We ran HSE06 on r2SCAN geometries on an O atom (bonded to 3 In; 3.67 Å from the defect) at an O vacancy (charge 0; the missing O was bonded to 4 In; nearest metals In at 1.8 Å, In at 2.0 Å, In at 2.4 Å, In at 2.7 Å and In at 3.9 Å) in amorphous mixed oxide of indium, gallium and zinc in the atomic proportions 10:1:1 (remark: such values missed their lab check; a learned potential made the glass) and found that its ¹⁷O quadrupolar coupling constant C_Q is 4.35 MHz.
When the second transition state in the aqueous cleavage of the Ge-O bond of Ge(OH)3-OSiH3 (a cluster model of SiGe's oxide) by water (1 further explicit water, in pure water, associative path; at this point: Ge-O breaks and 2 H transfers) is calculated with ωB97M-V/SMD//B3LYP-D4, the WBI(Ge–O_leaving) is 0.50, the intrinsic atomic orbital (IAO) charge on the Ge center is 1.73 e and the IAO atomic charge on the departing O atom is -0.98 e.
We ran B3LYP-D4/C-PCM on the second transition state in the aqueous cleavage of the Ge-Ge bond of GeH(OH)2-GeH3 (a cluster model of germanium) by water (helped by H3PO4) (3 further explicit waters, etchant at 1 mol/L, direct path with no adduct; at this point: 2 H transfers) and found that its Ge-Ge bond distance (bond to the leaving group) is 4.302 Å and its magnitude of the imaginary frequency ν‡ is 318 cm⁻¹.
When Ir substituting for one Al atom in the outermost atomic layer of Al-terminated Al3Ta(110) is calculated with BEEF-vdW on rescaled rev-vdW-DF2 geometries (remark: the same calculation in rev-vdW-DF2 missed its lab check on pure metals), the substitutional formation energy E_form (Ir supplied by solid iridium, Al removed to solid aluminum) is 0.07 eV and the segregation energy relative to the equivalent site 5.3 Å below the surface (negative if this site is favored) is 0.21 eV.
When an O atom (neighbours Ga at 1.79 Å (which has 4 O), Zn at 1.99 Å (5 O), In at 2.17 Å (6 O); 3.92 Å from the defect) at an O vacancy (charge 0; the missing O was bonded to 2 In, 1 Ga and 1 Zn; nearest metals In at 1.7 Å, Ga at 1.8 Å, Zn at 2.2 Å, In at 2.4 Å and In at 3.4 Å) in amorphous mixed oxide of indium, gallium and zinc in the atomic proportions 3:2:1 is calculated with HSE06 on r2SCAN geometries (remark: such values missed their lab check; a learned potential made the glass; the sign means little, as η is near 1), the ¹⁷O quadrupolar coupling constant C_Q is 4.29 MHz and the EFG asymmetry parameter η is 0.89.
When Ga on Ge's site next to a vacancy of O in rutile GeO2 [P42/mnm] (charge 0, spin 1/2, about Cs symmetry, nucleus: O with 3 Ge at 1.86 to 1.91 Å, 1.91 Å from the atom with the most spin) is calculated with r2SCAN on HSE06 geometries (remark: this charge is never the stable one), the eQV_zz/h at the ¹⁷O nucleus is 7.89 MHz and the Voronoi spin population of the atom is 0.049 electrons.
When one Ne atom in HfAl2O5 glass (lowest-energy interstitial site of one cell, centre 2.25 Å from the nearest pristine host atom, shortest contact with the host Ne···O 2.41 Å) is calculated with r2SCAN on r2SCAN+rVV10 geometries (remark: not checked against measurements; a learned potential made the glass), the solution energy E_sol (gas-phase reference, negative = bound) is 0.66 eV.
When the Ge(Zr)–Nb(Zr) pair in baddeleyite (ZrO2) (charge -2, spin 1/2, about C1 symmetry, nucleus: O with 1 Nb at 2.15 Å and 3 Zr at 2.17 to 2.28 Å, 2.15 Å from the atom with the most spin) is calculated with PBEsol on HSE06 geometries, the ¹⁷O hyperfine coupling (A_xx + A_yy + A_zz)/3 is 1.88 MHz, the axial component of the ¹⁷O hyperfine tensor, (A∥ − A_iso)/2 is -3.07 MHz, the eQV_zz/h at the ¹⁷O nucleus is -1.02 MHz and the Voronoi spin population of the atom is 0.029 electrons.
When [TiO(C9H6NO)(OH)3]²⁻ in aqueous solution (distorted octahedral, singlet, ligand bound by 1 phenolic O and 1 ring N; ligand, in any protonation state: 8-hydroxyquinolinate) is calculated with ωB97M-V/SMD//B3LYP-D4 with no outer waters, the ε_HOMO is -7.359 eV, the LUMO energy level (E_LUMO, potentially a diffuse state) is 0.450 eV, the continuum solvation free energy ΔG_solv is -892.0 kJ/mol and the dipole moment in the center-of-mass frame is 22.94 D.
We ran DFT-PBEsol on polar orthorhombic (Pca21) Hf0.5Zr0.5O2 with Be on 3.12% of the cation sites and compensating vacancies on 1.56% of the O sites ((111) film at +2% biaxial strain, one quasi-random Zr16Hf15BeO63 cell, uniform polarization reversal with the polar and spacer layers swapping roles) (remark: the same calculation in r2SCAN+rVV10 missed its lab check; another path to the same state is lower; real films switch at far lower fields) and found that its theoretical intrinsic coercivity from the steepest slope of the polarization-reversal path, forward is 31.2 MV/cm and its intrinsic coercive field for backward switching, from the steepest slope of the energy path is 13.1 MV/cm.
We ran G0W0@ωB97X-D3(BJ)//ωB97X-D3(BJ) on gaseous Mn(iPr-amd)2 (name: bis(N,N'-diisopropylacetamidinato)manganese) (remark: not checked against measurements) and found that its binding energy of occupied level 19, counted from the highest, with levels of like energy grouped is 12.2 eV, its binding energy of occupied level 20, counted from the highest, with levels of like energy grouped is 12.5 eV, its binding energy of occupied level 21, counted from the highest, with levels of like energy grouped is 12.6 eV, its binding energy of occupied level 22, counted from the highest, with levels of like energy grouped is 13.3 eV, its binding energy of occupied level 23, counted from the highest, with levels of like energy grouped is 13.5 eV and its binding energy of occupied level 24, counted from the highest, with levels of like energy grouped is 13.8 eV.
When a C atom (bonded to 3 H and C) of intact adsorbed BuSH on clean m-HfO2(-111) (θ = 0.76 nm⁻²) is calculated with r2SCAN ΔSCF on r2SCAN+rVV10 geometries (remark: not checked against measurements), the core-level C 1s binding-energy shift (relative to C bonded to 3 H and C in gaseous BuSH) is -0.88 eV, the initial-state part of the C 1s shift (relative to C bonded to 3 H and C in gaseous BuSH) is 0.04 eV and the final-state (screening) part of the C 1s shift (relative to C bonded to 3 H and C in gaseous BuSH) is -0.92 eV.
We ran r2SCAN+rVV10 on a surface Co atom (bonded to 9 Co, and to N of the adsorbate; 0.2 Å above the adsorbate-free surface's top heavy atom) beside intact adsorbed 1,2,4-triazole on clean Co(0001) surface (θ = 1.19 nm⁻²) and found that its minimum Co–Co bond length is 2.48 Å, its longest Co-Co bond distance is 2.53 Å and its d(Co–N_ads) is 2.01 Å.
We ran rev-vdW-DF2 on the CH3OH* → CH3O* + H* step on an Ru(10-15) slab with 2.4 Me-amd per nm² already adsorbed (1.69 nm² cell, Me-amd: N,N'-dimethylacetamidinate) (remark: not checked against measurements) and found that its ΔE_r (each adsorbed species calculated separately) is -0.55 eV.
We ran transition-state theory on r2SCAN+rVV10 on the reaction Si-H + H2S → Si-SH + H2 of one molecule with one Si-H bond in non-crystalline SiC hydrogenated to 42 at.% H (cell formula Si40C44H60) (one typical 1.51 Å Si–H bond, bonded neighbours: 1 H and 3 C for the target Si, 1 Si for the outgoing H) (remark: not checked against measurements; the glass is a bond-switching model; no tunnelling or back reaction) and found that its log10(A/s⁻¹) at 25 °C (ZPE term included in A) is 14.0, its log10(k/s⁻¹) at 400 °C, with the molecule already next to the bond is -5.3, its log10 per-bond rate (s⁻¹, equilibrated with 1 bar of gas, 400 °C) is -14.7, its log10(A/s⁻¹) at 400 °C (ZPE term included in A) is 13.3, its log10(k/s⁻¹) at 900 °C, with the molecule already next to the bond is 2.5 and its log10 per-bond rate (s⁻¹, equilibrated with 1 bar of gas, 900 °C) is -6.0.
We ran ωB97X-D3(BJ) on the pre-reactive complex for the protonolysis reaction RhF6 + CH3CH2OH → Rh(CH3CH2O)F5 + HF in the gas phase (2S + 1 = 4) and found that its ΔS(298 K, 1 bar) relative to separated reactants is -125.6 J/(mol K), its Hirshfeld charge of the first reactant fragment is -0.46 e and its excess of spin-up over spin-down electrons on the first reactant's atoms is 2.00.
We ran ωB97M-V//ωB97X-D3(BJ) on gaseous CoCp(CO)(SMe2) (name: carbonyl(cyclopentadienyl)(dimethyl sulfide)cobalt) (remark: a ground state's spin is unsure) and found that its spin multiplicity of the ground state is 1.
When an In atom (bonded to 5 O at 2.04 to 2.25 Å) in amorphous mixed oxide of indium, gallium and zinc in the atomic proportions 1:1:2 (defect-free, melt-quenched sample 8) is calculated with HSE06 on r2SCAN geometries (remark: such values missed their lab check, which had only other elements; a learned potential made the glass), the ¹¹⁵In nuclear quadrupole coupling constant (C_Q) is 152 MHz.
We ran r2SCAN+rVV10 on r2SCAN geometries on an extra Ir atom in amorphous Si4O5N2 (mean over cells' lowest sites) (remark: not checked against measurements; a learned potential made the glass; inside a band) and found that its trap level E_t − E_v (+3/+2) is -0.75 eV.
We ran r2SCAN+rVV10 on SiMe3(NMe2) adsorbed on GaN(0001), with H on three in four of the top Ga atoms (non-dissociative adsorption, θ = 0.95 nm⁻²) (remark: the slab has an unscreened polarization field) and found that its adsorption-induced deformation energy of the surface is 0.22 eV, its distortion energy of the adsorbate, E_dist,ads is 0.29 eV, its interaction energy of adsorbate and substrate frozen in their adsorbed geometries is -1.56 eV and its nonlocal dispersion contribution to the adsorption energy is -0.44 eV.
When randomly placed Ni atoms on Al sites in Ni3Al [Pm-3m] (5.8 per 100 lattice sites, or 23% of the Al sites, begun with parallel moments) is calculated with DFT-PBEsol (remark: any ferromagnetism of this host is weak, and may not be real), the DOS at E_F is 1.1 states/(eV atom).
We ran harmonic transition-state theory on optB88-vdW//rev-vdW-DF2 on the reaction Ti(N(CH3)2)2Cl2* + Si* → Ti(N(CH3)2)2Cl* + SiCl* on Si/Ti-terminated Ti5Si3(0001) (remark: the same calculation in rev-vdW-DF2 missed its lab check on barriers; the program warned about an electronic state; the barrier may be far too high, as the path may not begin at the reactant's lowest pose; only an estimate, as no saddle converged) and found that its log₁₀(k_1/s⁻¹), forward step, per site with θ = 1 for each adsorbed reactant, T = 200 °C is 2.9, its log₁₀(k_1/s⁻¹), forward step, per site with θ = 1 for each adsorbed reactant, T = 300 °C is 4.7, its log₁₀(k_1/s⁻¹), forward step, per site with θ = 1 for each adsorbed reactant, T = 400 °C is 5.9 and its log10 of the reverse rate constant in s⁻¹ at 300 °C, per site at unit coverages is 4.8.
We ran PBE0-D3(BJ)/SMD//B3LYP-D4 on attack by two HF(aq) on the SiN_x model cluster Si(NH2)F2-N(SiH3)2 with rupture of the Si–N bond (1 M pre-complexed etchant, +3 explicit H2O, associative route) (remark: this method missed its lab check; the change with temperature is unreliable; rough, as its top isn't a saddle; ωB97M-V's Si-N barriers are far below those from measured etch rates) and found that its log₁₀(k_TST/s⁻¹) per bond (80 °C, [preassociated etchant] = 1 M) is 5.7.
When the reaction chd* → cyclo[CH2CHCHCHCHCH]* + H* on Rh(111) precovered with 1.9 (MeCp) per nm² (1.57 nm² cell, chd: 1,3-cyclohexadiene) is calculated with harmonic transition-state theory on rev-vdW-DF2 (remark: this method missed its lab check on clean surfaces' barriers; any barrier to entering the layer is left out; the saddle is mainly another motion than the bond's breaking; may be too fast, as any rise to the separated fragments isn't counted), the log10 of the reactive sticking coefficient at 300 °C, neglecting site blocking by the layer is 0.0.
When the reaction O-H* + O-AlMe(OiPr)* → (O)2Al(OiPr)* + CH4 (later ligand exchange; following O-H* + AlMe2(OiPr) → O-AlMe(OiPr)* + CH4; the grafted Al is bonded to one O and one OH of the surface) on hydroxylated hexagonal La2O3(0001) at a coverage of 10.0 OH per nm² (surface cell area 1.20 nm²) is calculated with r2SCAN+rVV10 (remark: this method missed its lab check on barriers; may be largely strain), the reaction barrier is 1.50 eV and the barrier for the back reaction of the adsorbed products is 1.67 eV.
We ran HISS on N on O's site with added H near the interface of amorphous SiO2 on amorphous InGaZnO4 (model 2) (6.4 Å into the amorphous InGaZnO4 from interface 1) (remark: one site in one model; shallow levels aren't counted; includes a wider rearrangement of the stack; a more oxidized form may be more stable; its depth differs with its charge) and found that its most stable defect charge state with the Fermi energy at the amorphous InGaZnO4 valence-band edge is 6 e and its stable charge state at the CBM of amorphous InGaZnO4 is 0.00 e.
We ran r2SCAN molecular dynamics on one impact of a neutral 50 eV Ar atom on β-Si3N4(0001) surface with 6.0 NH2/nm² and 6.0 NH/nm² (normal incidence (θ = 0°), target point 0.1 Å from the highest Si atom, passing 0.52 Å from H 0.9 Å above the top and 0.98 Å from N at top level, slab held at 0 K, depth below the uppermost host atom (negative values above it)) (remark: one trajectory, not a mean) and found that its rise in potential energy 0.8 fs into the simulation is -0.01 eV, its rise in potential energy 5 fs into the simulation is 0.04 eV, its rise in potential energy 9.2 fs into the simulation is 0.75 eV, its rise in potential energy 13.4 fs into the simulation is 4.57 eV, its rise in potential energy 17.9 fs into the simulation is 8.24 eV and its rise in potential energy 23.2 fs into the simulation is 11.91 eV.
When the bound S–vacancy pair, with the vacancy on the Rh site, in Rh1 Si1 [Pnma, no. 62] is calculated with RPBE on rescaled r2SCAN geometries (remark: not checked against measurements), the common logarithm of the vacancy content per matrix atom that puts half of the S in S–vacancy complexes at 100 °C is -45.2, the common logarithm of the vacancy content per matrix atom that puts half of the S in S–vacancy complexes at 400 °C is -25.4 and the common logarithm of the vacancy content per matrix atom that puts half of the S in S–vacancy complexes at 800 °C is -16.2.
When the reaction Sn* + 4 F* + C2H6(g) → Sn vacancy + SnF3(C2H5)(g) + HF(g) at a top Sn atom (originally bonded to 5 O and 1 F) on fluorinated (110) surface of rutile SnO2 bearing 9.3 F atoms per nm² (surface unit cell of 1.29 nm²) is calculated with rev-vdW-DF2//r2SCAN+rVV10 (remark: r2SCAN+rVV10 missed its lab check on which materials etch; sensitive to the slab's thickness), the overall reaction energy per removed atom is 4.88 eV.
When the oxidative addition Cu(acac)(g) + CH3OH(g) → CuH(CH3O)(acac)(g) (acac: acetylacetonate) is calculated with transition-state theory with Eckart tunneling on r2SCAN-D4//ωB97X-D3(BJ) (remark: the same calculation in ωB97M-V missed its lab check on rates; may be far slower at low pressure), the log₁₀[k_∞(100 °C)/(cm³ molec⁻¹ s⁻¹)] is -18.5, the log₁₀[k_∞(200 °C)/(cm³ molec⁻¹ s⁻¹)] is -17.7, the log₁₀[k_∞(300 °C)/(cm³ molec⁻¹ s⁻¹)] is -17.2 and the log₁₀[k_∞(400 °C)/(cm³ molec⁻¹ s⁻¹)] is -16.8.
When Mg migration by the vacancy mechanism in ZrN [Fm-3m] (on Zr's site, paired with a vacancy of Zr) is calculated with DFT-r2SCAN (remark: this method missed its lab check), the E_a for diffusion at constant c_v is 4.09 eV.
We ran HSE06-D3(BJ)//r2SCAN+rVV10 on the etch step SOCl2(g) → Cl (on 2 Zn) + SOCl (on 1 O and 1 Zn), with the surface's Zn-O formed, and Zn-O parted (SOCl2 breaking its S-Cl bond) on clean wurtzite ZnO(10-10) surface (1.34 nm² supercell) (remark: a lower product lies off this path) and found that its calculated thin-slab band gap including surface states with the products adsorbed is 2.57 eV.